Computed values

r²SCAN predicts that cleavage through a sheet of interstitial He in the (100) plane of cubic Mo (#229) (2.52 He atoms/nm² (1 per 4 primitive surface cells), charge-neutral supercell, cleaved between atomic layers 1.58 Å apart) (remark: r2SCAN probably overstates the clean faces' magnetism) has a rigid decohesion energy at an opening of 0.25 Å of 0.316 J m-2, a rigid decohesion energy at an opening of 0.45 Å of 0.844 J m-2, a rigid decohesion energy at an opening of 0.65 Å of 1.461 J m-2, a rigid decohesion energy at an opening of 0.9 Å of 2.228 J m-2, a rigid decohesion energy at an opening of 1.4 Å of 3.507 J m-2 and a rigid decohesion energy at an opening of 2.2 Å of 4.727 J m-2.
r²SCAN predicts that a Ga atom (bonded to 4 O; 3.25 Å from the defect) at an O vacancy (charge +2; the missing O was bonded to 1 In, 2 Ga and 1 Zn; nearest metals In at 2.3 Å, Zn at 2.4 Å, Ga at 2.6 Å, Ga at 2.7 Å and Ga at 3.1 Å) in amorphous mixed oxide of indium, gallium and zinc in the atomic proportions 3:2:1 (remark: such values missed their lab check; a learned potential made the glass; the sign means little, as η is near 1) has a ⁷¹Ga quadrupolar coupling constant C_Q of -18.8 MHz and a η (EFG) of 0.93.
r²SCAN gives a V_O–H pair near the orthorhombic Hf$_{0.5}$Zr$_{0.5}$O$_{2}$(100)/amorphous Al$_{2}$O$_{3}$ heterointerface (0.0 Å into the a-Al$_{2}$O$_{3}$ from interface 1) (remark: one site in one model; a lower structure may be missing; the passivant doesn't stay bonded at the defect; its depth differs with its charge; not checked against measurements) a binding energy (positive if bound) relative to interstitial H 6.5 Å into the orthorhombic Hf0.5Zr0.5O2 (Fermi level at the VBM of orthorhombic Hf0.5Zr0.5O2) of 0.80 eV.
HSE06 gives a Si dangling bond (backed by three O) near the interface of SiO2 on Si0.75Ge0.25(110) strained to Si (4.3 Å into the amorphous SiO2 from interface 2, total charge 0, reaction: Si-H + H2O → Si-OH + H2) (remark: one path at one site in one model; may include a change elsewhere in the stack; not checked against measurements) an E(initial) w.r.t. isolated passivated site (q = 0) + gas-phase H$_{2}$O of 0.57 eV, a transition-state energy relative to the isolated neutral passivated site and gas-phase H$_{2}$O of 1.46 eV and an E$_{final}$ − [E(isolated neutral passivated site) + E(H$_{2}$O, gas)] of -0.63 eV.
PBEsol (partly with r²SCAN force constants) + T-matrix and Boltzmann transport predicts that a Gd atom occupying an In lattice site in bixbyite In$_{2}$O$_{3}$ (In position of site symmetry C2, charge state 0, defect density 1E20/cm³) (remark: the same calculation in r2SCAN missed its lab check) has an average phonon-defect scattering rate at 0.5 THz due to the mass difference only of 0.0024 ns⁻¹, an average phonon-defect scattering rate at 1 THz due to the mass difference only of 0.041 ns⁻¹, an average phonon-defect scattering rate at 1.5 THz due to the mass difference only of 0.24 ns⁻¹, an average phonon-defect scattering rate at 2 THz due to the mass difference only of 1.1 ns⁻¹, an average phonon-defect scattering rate at 3 THz due to the mass difference only of 8.6 ns⁻¹ and an average phonon-defect scattering rate at 4 THz due to the mass difference only of 12 ns⁻¹.
r²SCAN + harmonic transition-state theory gives Ar$_\text{i}$ diffusion in tetragonal IrO$_{2}$ (#136) (∥ [001], fastest axis) (remark: not checked against measurements; the small cell strains the saddle, raising its energy; most of the impurity would be trapped at vacancies, so a measured diffusivity would be lower) a log₁₀ D (D in m²/s) at 100 °C of -9.9, a log₁₀ D (D in m²/s) at 400 °C of -8.5, a log₁₀ D (D in m²/s) at 800 °C of -7.8, an Arrhenius activation energy E$_{a}$ of diffusion at 400 °C of 0.23 eV and a log₁₀[D₀/(m² s⁻¹)] at 400 °C of -6.7.
r²SCAN on r²SCAN+rVV10 geometries gives one Ar atom in HfAl$_{2}$O$_{5}$ in the amorphous state (most favorable site in one cell, center to nearest glass atom 2.11 Å before insertion, shortest contact after insertion 2.59 Å for Ar–O) (remark: not checked against measurements; a learned potential made the glass; bonds of the glass change) a solution energy E$_{sol}$ (gas-phase reference, negative = bound) of 2.16 eV.
HISS predicts that an N vacancy decorated with 2 H atoms in the interfacial region of Si$_{3}$N$_{4}$ on the polar faces of Al$_{0.25}$Ga$_{0.75}$N (Al$_{0.25}$Ga$_{0.75}$N side of interface 1 with Si$_{3}$N$_{4}$ (Al$_{0.25}$Ga$_{0.75}$N(0001), metal polarity), distance 1.4 Å) (remark: one site in one model; the passivant doesn't stay bonded at the defect; its depth differs with its charge; the same calculation in HSE06 missed its lab check) has a thermodynamic charge-state transition energy (+3/+1) from the valence band top of Al$_{0.25}$Ga$_{0.75}$N of 2.57 eV.
r²SCAN predicts that tantalum substituted for titanium at the (131) twin boundary in C54-structured TiSi$_{2}$ (substituting on the most compressed Ti site, one solute atom per 0.73 nm², with a the shortest axis and c the longest) (remark: not checked against measurements) has a ΔE$_{seg}$ from a substitutional site in bulk TiSi$_{2}$ (negative = attractive) of 0.13 eV.
ωB97X-D3(BJ) predicts that the transition state of the gas-phase protolysis Sc(N(CH3)2)3 + N2H4 → Sc(N(CH3)2)2(NH2NH) + HN(CH3)2 (on the singlet potential energy surface) has an interatomic distance R(Sc-N) of the cleaving bond of 2.17 Å, a Mayer bond order of the breaking Sc–N bond of 0.55, an interatomic distance R(H-N) of the cleaving bond of 1.25 Å, a Mayer bond order of the breaking H–N bond of 0.52, a forming Sc–N bond length of 2.28 Å and a Mayer bond order (MBO) of the Sc–N bond being formed of 0.66.
r²SCAN ΔSCF on r²SCAN+rVV10 geometries predicts that a Co atom (bonded to H, 5 C and Co) of intact adsorbed dicobalt hexacarbonyl tert-butylacetylene on Ir(111) surface with a 1/4 ML (2×2) oxygen overlayer in fcc hollow sites (adsorbate coverage of 0.98 per nm²) (remark: not checked against measurements; at best metastable, as a reacted form is lower; less sure for a transition metal in a compound) has a core-level Co 2p3/2 binding-energy shift (relative to Co bonded to 5 C and Co in gaseous CCTBA, after adding the adsorbate-free surface's work function) of -1.32 eV and an initial-state part of the Co 2p3/2 shift (relative to Co bonded to 5 C and Co in gaseous CCTBA, after adding the adsorbate-free surface's work function) of 0.87 eV.
LAK on r²SCAN geometries predicts that an O vacancy (charge +1; the missing O was bonded to 3 In; nearest metals In at 2.2 Å, In at 2.3 Å, In at 2.8 Å, Zn at 3.6 Å and In at 3.7 Å) in amorphous mixed oxide of indium, gallium and zinc in the atomic proportions 10:1:1 (remark: not checked against measurements; a learned potential made the glass; it may ionize in a larger cell; this form is never the stable one in HSE06) has a standard deviation of the full EPR spectrum due to In, Ga and H hyperfine splittings of 310.4 mT, a standard deviation of the full EPR spectrum due to In, Ga and H hyperfine splittings excluding the largest-contributing nucleus of 99.3 mT and a fractional spin participation ratio in a supercell of approximately 180 atoms of 0.054.
PBEsol predicts that N at a vacancy of Pd near Pd on Al's site in trigonal Al$_{3}$Pd$_{2}$ (#164) (replacing one 1a Al atom) (remark: not checked against measurements; probably only metastable against splitting into two defects) has a relative formation energy versus the interstitial N–Al vacancy complex, vacancy on the 1an Al site of -0.35 eV.
r²SCAN+rVV10 predicts that the reaction Si-O + HCl → Si-Cl + H-O of one molecule with one Si-O bond in BPSG oxide with atomic ratios B/Si = 3/14 and P/Si = 2/14 (simulation cell Si$_{28}$B$_{6}$P$_{4}$O$_{75}$) (scission of a representative 1.61 Å bond, with 4 O around the attacked silicon and 2 Si subtending 150° at the leaving oxygen) (remark: barely checked against measurements; the glass is a bond-switching model; probably about 0.2 eV too low, to judge by coupled cluster on molecules) has a saddle-point energy (isolated molecule + pristine glass taken as zero) of 1.56 eV and an E$_{act}$ with respect to the molecule's most favorable state next to the bond of 1.95 eV.
r²SCAN with a full core hole predicts that an O atom (neighbours Ga at 1.91 Å (which has 4 O), Ga at 2.12 Å (4 O), In at 2.15 Å (5 O), In at 2.57 Å (6 O); 2.4 Å from the defect) at an O vacancy (charge 0; the missing O was bonded to 2 In and 2 Ga; nearest metals In at 1.9 Å, Ga at 1.9 Å, Ga at 2.4 Å, In at 2.4 Å and In at 3.6 Å) in amorphous mixed oxide of indium, gallium and zinc in the atomic proportions 2:3:1 (1 eV smearing, energy calibration from the experimental ZnO peak position) (remark: such values missed their lab check; a learned potential made the glass) has a leading-edge position of the O K-edge XAS at σ$_{abs}$ = 0.25 Mb of 531.63 eV, an E$_{centroid}$ (O K-edge XAS, 528–548 eV) of 537.97 eV, an oxygen K-edge absorption peak energy (1st of 3 peaks) of 533.3 eV, an energy of the 2nd of 3 peaks in the O K-edge XANES of 536.9 eV and an energy of the 3rd of 3 absorption maxima at the oxygen K edge of 538.8 eV.
r²SCAN predicts that an O atom (bonded to 3 In; 3.99 Å from the defect) at interstitial H (charge -1; as H on metal; nearest metals Zn at 1.7 Å, In at 1.9 Å, In at 2.3 Å, In at 3.1 Å and In at 3.4 Å) in amorphous InZnO_x (In/Zn = 5/1) (remark: not checked against measurements; a learned potential made the glass; usually not the lowest form at this charge; without the cell's charged background, about 0.2 eV higher per unit of positive charge; with the core hole its sign may differ) has an initial-state contribution to the O 1s binding energy shift from the average over O atoms in the defect-free film of -0.38 eV and an initial-state ΔBE(O 1s) vs. the same atom without the defect of 0.05 eV.